VI3 in C2/m, monoclinic was studied in r2SCAN+D3(BJ), where its average I-site bond length (2 nearest neighbors) equals 2.759 Å.